crystal; space group; method; result
VTeS2; P2/m; r2SCAN+rVV10; "occupation n_3p per S atom 4.4; DOS-weighted average of E − EF over occupied S 3p states -3.69 eV"
CuH10As4O16; #2; r2SCAN+U+rVV10; "occupation n_3d per Cu atom 9.2; occupied Cu 3d band center relative to the valence band maximum -2.76 eV; occupation n_1s per H atom 0.3; occupied H 1s band center relative to the valence band maximum -6.83 eV; occupation n_4s per As atom 0.6; occupied As 4s band center relative to the valence band maximum -9.43 eV"
C16H12Cl3FeN2O2; #2; r2SCAN+rVV10; "occupation n_2p per C atom 2.7; occupied C 2p band center relative to the valence band maximum -5.41 eV; occupation n_2p per O atom 4.8; occupied O 2p band center relative to the valence band maximum -4.30 eV; occupation n_3p per Cl atom 5.3; occupied Cl 3p band center relative to the valence band maximum -2.89 eV"
Tl3SmY2Se6; #12; r2SCAN+rVV10; "occupation n_6s per Tl atom 1.9; occupied Tl 6s band center relative to the valence band maximum -4.95 eV; occupation n_6p per Tl atom 0.9; occupation n_5d per Sm atom 1.8; occupation n_4d per Y atom 1.8; occupation n_4p per Se atom 4.7"
KH2PO4; #2; r2SCAN; "occupation n_3p per K atom 6.0; occupied K 3p band center relative to the valence band maximum -10.77 eV; occupation n_1s per H atom 0.4; occupied H 1s band center relative to the valence band maximum -7.63 eV; occupation n_3p per P atom 1.1; occupied P 3p band center relative to the valence band maximum -5.11 eV"
La6Zn3Al; #11; r2SCAN; "occupation n_5d per La atom 2.5; DOS-weighted average of E − EF over occupied La 5d states -1.34 eV; occupation n_4f per La atom 0.1; DOS-weighted average of E − EF over occupied La 4f states -0.79 eV; occupation n_3d per Zn atom 9.9; DOS-weighted average of E − EF over occupied Zn 3d states -7.06 eV"
Cs2(HTe)(SeH); #6; r2SCAN+rVV10; "occupation n_5p per Cs atom 6.0; occupied Cs 5p band center relative to the valence band maximum -7.95 eV; occupation n_1s per H atom 0.8; occupied H 1s band center relative to the valence band maximum -4.85 eV; occupation n_5s per Te atom 1.8; occupied Te 5s band center relative to the valence band maximum -9.95 eV"
Tl5SeBr2F; Cmc21; r2SCAN+rVV10; "occupation n_6s per Tl atom 1.8; occupied Tl 6s band center relative to the valence band maximum -4.54 eV; occupation n_6p per Tl atom 0.8; occupied Tl 6p band center relative to the valence band maximum -3.15 eV; occupation n_4p per Se atom 4.5; occupied Se 4p band center relative to the valence band maximum -1.58 eV"